Computed values

Calculations on Ge2Ga2Te5 (P-3m1) (-1% (0001) biaxial strain) with rev-vdW-DF2 (remark: doubtful) yield a density of states within about 0.2 eV of the Fermi level of 0.398 states/eV per atom and an energy relative to the unstrained cell of 1.475 meV/atom.

Calculations on Co3NiSi8 (C2/m) (+1% (001) biaxial strain) with DFT (PBE) yield a volume of 13.0 Å³/atom.